Q: What does r2SCAN meta-GGA give for a neutral Mg-on-Cu antisite in MgH6Cu3O6Cl2 (P-3m1) (36-atom cell)?
A: The net magnetic moment of the simulation cell (spin only) is 5 Bohr magnetons and the largest atomic spin magnetic moment is 0.703 Bohr magnetons.